Calculated properties

We ran ωB97M-V//r2SCAN+rVV10 on the etch step (*O)3Si(OH) + HCl(g) → (*O)3SiCl + H2O(g) (HCl replacing OH) on α-cristobalite SiO$_{2}$(101) with 4.9 ≡Si-OH per nm² (one OH per surface Si bearing it) (periodic surface cell, 1.63 nm² in area) (remark: not checked against measurements) and found that its adsorption energy before reaction (negative if bound) is -0.33 eV, its reaction energy (from the separated reactants to the separated products) is 0.29 eV, its reaction energy (from the separated reactants to the separated products, at the best site found) is 0.19 eV, its reaction energy (from the separated reactants to the adsorbed products, before desorption) is -0.08 eV and its desorption energy of the gaseous product is 0.37 eV.
We ran DD-PBE0 on HSE06 geometries on a pair made of fluorine at an interstitial site and oxygen-site fluorine ($\mathrm{F_{i}}$–$\mathrm{F_{O}}$) in InGaZnO$_{4}$ (#10) (Ga and Zn ordered in rows, charge +2, spin 1, on the O site with 2 Ga and 2 Zn at a mean 1.99 Å, about C1 symmetry, nucleus: In with 6 O at 2.15 to 2.24 Å, 3.08 Å from the atom with the most spin) (remark: the defect's images may have set the spin's place; the isotropic part lacks core polarization) and found that its isotropic ¹¹⁵In hyperfine coupling a is -7.84 MHz and its axial ¹¹⁵In hyperfine coupling b (A∥ = a + 2b) is -0.32 MHz.
We ran r2SCAN-D4//ωB97X-D3(BJ) on the gas-phase dissociation TaEtCl → TaEt + Cl (remark: not checked against measurements; a ground state's spin is unsure) and found that its bond dissociation energy at 0 K is 5.47 eV.
When an O atom (bonded to 3 Ga; 3.64 Å from the defect) at an O vacancy (charge +2; the missing O was bonded to 3 Ga; nearest metals Ga at 2.6 Å, Ga at 2.8 Å, Ga at 2.8 Å, Ga at 3.0 Å and Ga at 3.2 Å) in am-Ga$_{2}$O$_{3}$ is calculated with HSE06 on r2SCAN geometries (remark: such values missed their lab check; a learned potential made the glass), the quadrupole coupling C_Q of ¹⁷O is 4.81 MHz.
When nickel-site palladium (PdNi) in NiSi (#62) is calculated with optB86b-vdW on r2SCAN geometries (remark: not checked against measurements), the solution energy (against bulk Pd and bulk Ni) is 0.22 eV.
When the first saddle point along the Y–O bond-breaking path for YCl$_{2}$(H$_{2}$O)-OY(OH)$_{2}$(H$_{2}$O) (Y$_{2}$O$_{3}$ cluster model) + F⁻ in water (3 further explicit waters, etchant at 1 mol/L, a path on which the metal first binds the new group; at this point: Y-F forms) is calculated with ωB97M-V/SMD//B3LYP-D4, the Y-O Wiberg bond order (bond to the leaving group) is 0.45, the intrinsic atomic orbital charge on the central Y is 1.19 e, the intrinsic atomic orbital charge on the leaving O is -0.84 e and the Y-F Wiberg bond order (forming bond) is 0.13.
When the gas-phase ion-pair formation e⁻ + B(OEt)2 → B(OEt)⁻ (as loosely held pieces) + OEt⁺ (rearranged) + e⁻ is calculated with PBE0-D3(BJ)//ωB97X-D3(BJ) (remark: not checked against measurements), the thermochemical threshold energy at 0 K is 9.24 eV.
When the aqueous Si-Si bond oxidation reaction Si(SiH$_{3}$)$_{2}$(OH)-SiH$_{3}$ + H$_{2}$O$_{2}$ (cluster model of silicon) (microsolvated by 3 additional H2O, c(etchant) = 1 mol/L, oxidation in multiple steps) is calculated with PBE0-D3(BJ)/SMD//B3LYP-D4 (remark: this method missed its lab check; in ωB97M-V/SMD it lies below a neighboring minimum, so is no barrier from that side), the Gibbs energy of the first transition state relative to the separated reactants (Si-O forms and H transfer, 25 °C) is 74.0 kJ/mol.
When the reaction O-H* + O-SiCl3* → (O)2SiCl2* + HCl (later ligand exchange; following O-H* + SiCl4 → O-SiCl3* + HCl; the grafted Si is bonded to one O of the surface) on hydroxylated α-Al2O3(0001), with 15.3 bridging OH per nm² (1.37 nm² cell) is calculated with ωB97M-V//r2SCAN+rVV10 (remark: not checked against measurements), the reaction energy (to the separated products) is 0.88 eV, the reaction energy (to the separated products, at the best site found) is 0.56 eV, the reaction energy (to the adsorbed products, before desorption) is 0.44 eV and the desorption energy of the gaseous product is 0.45 eV.
We ran PBE0-D3(BJ) on gaseous RuF2 (remark: spin-orbit coupling is treated only roughly) and found that its energy of the broken-symmetry triplet relative to the quintet is 63.1 kJ/mol.
We ran ωB97M-V//ωB97X-D3(BJ) on gaseous GeH2(thf) (name: dihydrido(tetrahydrofuran)germanium) and found that its change in the cation's energy on relaxing from the neutral's geometry is -0.83 eV.
We ran r2SCAN+rVV10 on polar o-Hf$_{0.5}$Zr$_{0.5}$O$_{2}$ (Pca2_1) with a cation sublattice that is 12.5% V and 3.12% vacant, the vacancies compensating the V (zero stress, single Zr$_{14}$Hf$_{13}$V$_{4}$O$_{64}$ SQS cell, homogeneous polarization switching with polar and spacer layers interchanged) (remark: this method missed its lab check; real films switch at far lower fields) and found that its intrinsic coercive field from the path's steepest slope (forward) is 14.0 MV/cm and its intrinsic coercive field from the path's steepest slope (backward) is 4.8 MV/cm.
When the reaction Si-CH3 + H2 → Si-H + CH4 of one molecule with one Si-CH3 bond in hydrogenated amorphous silicon carbonitride (SiCN:H) with 39% H (modelled as Si36N22C28H54) (lowest found in a search over such bonds) is calculated with r2SCAN+rVV10 (remark: barely checked against measurements; the glass is a bond-switching model; probably about 0.2 eV too low, to judge by coupled cluster on molecules), the transition-state energy (relative to the free gas and the empty glass) is 2.56 eV.
We ran harmonic transition-state theory on r2SCAN+rVV10//rev-vdW-DF2 on the reaction Al(hfac)Cl2* → Al(hfac)Cl* + Cl* on Al-terminated θ-CuAl2(001) (hfac: hexafluoroacetylacetonate) (remark: the same calculation in rev-vdW-DF2 missed its lab check on barriers) and found that its log10 of the forward rate constant in s⁻¹ (200 °C) is 10.5, its log10 of the forward rate constant in s⁻¹ (300 °C) is 10.9, its log10 of the forward rate constant in s⁻¹ (400 °C) is 11.2, its log10 of the backward rate constant in s⁻¹ (300 °C, per site at unit coverages) is 9.0 and its log10 of the reaction probability per collision from the gas (300 °C) is 0.0.
We ran transition-state theory on HSE06-D3(BJ)//r2SCAN+rVV10 on the reaction Mo(MeCp)(CO)2(NO) → MoC8H7NO3* (in which the surface's Si-Si bond parts; Mo(MeCp)(CO)2(NO) = dicarbonyl(methylcyclopentadienyl)(nitrosyl)molybdenum) on H-capped silicon (100)-(2×1) surface, one H on each atom of the dimers (surface cell area 1.18 nm², p = 10 Pa) (remark: r2SCAN+rVV10 missed its lab check on sticking probabilities; a higher saddle may lie on the way; other bonds change too; with estimated vibrations) and found that its log10 of the net rate per site in s⁻¹, ignoring competing reactions (150 °C) is -25.8, its log10 of the net rate per site in s⁻¹, ignoring competing reactions (250 °C) is -21.1, its log10 of the net rate per site in s⁻¹, ignoring competing reactions (350 °C) is -17.9 and its log10 of the net rate per site in s⁻¹, ignoring competing reactions (450 °C) is -15.5.
We ran B3LYP-D4/C-PCM on the first transition state in the aqueous cleavage of the In-N bond of [In(OH)3-NH2]⁻ (a cluster model of InN in an alkali) by F⁻ (3 further explicit waters, etchant at 1 mol/L, a path on which the metal first binds the new group; at this point: In-F forms) (remark: continuum solvation is poor at so high a charge) and found that its In-N distance (bond to the leaving group) is 2.290 Å, its magnitude of the imaginary frequency is 90 cm-1, its In-F distance (forming bond) is 2.854 Å and its angle between the forming bond and the bond to the leaving group is 65 degrees.
When aluminum-site antimony (SbAl) in zinc-blende AlAs (#216) (zero net charge) is calculated with r2SCAN + T-matrix and Boltzmann transport (remark: this method missed its lab check), the threshold defect concentration (lowering the lattice thermal conductivity at 300 K by 10%) is 1.2e+18 cm⁻³ and the threshold defect concentration (lowering the lattice thermal conductivity at 300 K by 50%) is 1.9e+19 cm⁻³.
When the reactant complex of the gas-phase abstraction Co(tmeda)Cl2 + H → Co(CH3N(CH2)CH2CH2N(CH3)CH3)Cl2 + H2 (triplet; tmeda: tetramethylethylenediamine) is calculated with ωB97M-V//ωB97X-D3(BJ) (remark: not checked against measurements), the enthalpy at 298 K relative to the separated reactants is -81.9 kJ/mol.
We ran LAK on r2SCAN geometries on an O atom (bonded to 2 In and 1 Zn; to 3 In and 1 Zn without the defect; 3.99 Å from the defect) at an O vacancy holding one H (charge +1; as H on metal; the missing O was bonded to 4 In and 1 Zn; nearest metals Zn at 1.9 Å, In at 2.4 Å, In at 2.6 Å, In at 2.8 Å and In at 2.8 Å) in amorphous In-Zn oxide (In:Zn = 5:1) (remark: such values missed their lab check; a learned potential made the glass) and found that its quadrupole coupling C_Q of ¹⁷O is 3.87 MHz.
When Cr on In's site in bixbyite In2O3 (Ia-3) (charge +1, spin 1, on the In site with 6 O at a mean 2.19 Å, about C2 symmetry, nucleus: In with 6 O at 2.13 to 2.26 Å, 3.33 Å from the atom with the most spin, mean of 2 alike) is calculated with DD-PBE0 on HSE06 geometries, the net spin on the atom (in its Voronoi cell) is 0.005 electrons.
We ran B2GP-PLYP-D3(BJ)//ωB97X-D3(BJ) on the gas-phase dissociative ionization e⁻ + TiEtCl3 → TiEtCl2 + Cl⁺ + 2 e⁻ (remark: not checked against measurements) and found that its thermochemical threshold energy at 0 K is 17.27 eV.
We ran HSE06 on hafnium-site copper (CuHf) in ordered Hf$_{0.5}$Zr$_{0.5}$O$_{2}$ (#7) (polar orthorhombic phase, Hf and Zr in alternate (001) planes, charge -2, spin 1/2, about C1 symmetry, nucleus: Hf with 7 O at 2.04 to 2.30 Å, 3.65 Å from the atom with the most spin) (remark: hardly checked against measurements for such a metal; the isotropic part lacks core polarization) and found that its isotropic ¹⁷⁷Hf hyperfine coupling a is 2.29 MHz and its axial ¹⁷⁷Hf hyperfine coupling b (A∥ = a + 2b) is 0.44 MHz.
When diffusion of the Sc self-interstitial in bulk Al3Sc is calculated with rev-vdW-DF2 (remark: the same calculation in r2SCAN missed its lab check; the defect's lowest form includes an antisite, and might come apart; a path might leave an antisite behind), the migration barrier is 0.80 eV.
When Lu$_{2}$Ni$_{2}$Al (#71) (structure optimized with r2SCAN, axes chosen so that c > b > a) is calculated with r2SCAN + SOC + Boltzmann transport with a constant mean free path (remark: not checked against measurements), the transverse orbital magnetoresistance Δρ/ρ (averaged over three axes, with field times mean free path at 100 T nm) is 1.6 %, the transverse orbital magnetoresistance Δρ/ρ (averaged over three axes, with field times mean free path at 1000 T nm) is 41 %, the longitudinal orbital magnetoresistance Δρ/ρ (averaged over three axes, with field times mean free path at 100 T nm) is 0.79 % and the longitudinal orbital magnetoresistance Δρ/ρ (averaged over three axes, with field times mean free path at 1000 T nm) is 19 %.
When the gas-phase dissociation WMe4⁺ → WMe3 + CH3⁺ is calculated with ωB97M-V//ωB97X-D3(BJ) (remark: not checked against measurements), the dissociation energy at 0 K is 6.13 eV.
When an isolated pair of neutral Br and Sr atoms (lowest electronic state found, spin-unrestricted) is calculated with scalar-relativistic CCSD(T) (remark: unlike r2SCAN's), the net number of unpaired spins (1.3 Å apart) is 1.
When the reaction Ti(C6H6)2* → Ti(cyclo[CCHCHCHCHCH])(C6H6)* + H* on Si-terminated C54-TiSi2(111) is calculated with r2SCAN+rVV10//rev-vdW-DF2 (remark: this method puts whole depositions too far uphill), the reaction energy (each species adsorbed separately) is -0.49 eV.
When substitutional Cl on the Sc site at the Al$_{3}$Sc(111)/Ru(0001) coincidence interface (0.87 nm² of interface per solute atom, supercell with 3:13 surface cells, rotation angle 16.1°, in-plane strains in Ru of 2.7% and 2.7%) is calculated with r²SCAN (remark: not checked against measurements; an idealized interface, with no sites tried inside the Ru; the conductor would break within itself first), the free-surface segregation energy from a substitutional site in bulk Al3Sc (negative if bound) (solute on the Al3Sc fracture surface) is -3.28 eV.
We ran LDA on a bilayer of MoSSe (Se-Mo-S from the bottom) on MoSSe (S-Mo-Se from the bottom) in AbA BaB stacking (sites lettered from the bottom, anions in capitals) (remark: not checked against measurements) and found that its valence band maximum relative to the vacuum above is -6.048 eV and its conduction band minimum relative to the vacuum above is -4.825 eV.
We ran harmonic transition-state theory on rev-vdW-DF2 on CH$_{3}$C(CH)NCHCHNC(CH$_{2}$)CH$_{3}$(ads) → CH$_{3}$C(CH)NCHCHNC(CH)CH$_{3}$(ads) + H(ads) on NiAl(110) with mixed Al/Ni termination (remark: this method missed its lab check on barriers) and found that its log10 of the forward rate constant in s⁻¹ (200 °C) is 9.7, its log10 of the forward rate constant in s⁻¹ (300 °C) is 10.2, its log10 of the forward rate constant in s⁻¹ (400 °C) is 10.7 and its log10 of the backward rate constant in s⁻¹ (300 °C, per site at unit coverages) is 8.5.
When (CH3)2NNH2(ads) on Ru(0001) is calculated with RPBE//rev-vdW-DF2 (remark: the same calculation in rev-vdW-DF2 missed its lab check), the adsorption energy (negative if bound) is -0.49 eV and the formation energy (against CH4(g), NH3(g) and H2(g)) is 3.42 eV.
We ran HSE06 on r2SCAN+rVV10 geometries on strontium-doped HfO$_{2}$ in the polar Pca2_1 phase, Sr on 3.12% of cation sites with compensating V_O on 1.56% of O sites ((111)-oriented film at -2% epitaxial strain, biaxial, one Hf$_{31}$SrO$_{63}$ special quasirandom structure, uniform switching in which polar layers become spacers and vice versa) and found that its calculated band gap (at the transition state) is 5.50 eV.